According to ωB97M-V/SMD//B3LYP-D4 with no outer waters, aqueous [Ni(HO2)(H2O)5]⁺ (octahedral, triplet, ligand bound by 1 O, protonated at O; ligand, in any protonation state: peroxide) has a Ni–ligand Wiberg bond order (O donor) of 0.28, a lowest Ni–OH2 Wiberg bond index of 0.14 and a Ni–H₂O Wiberg bond order (highest value) of 0.16.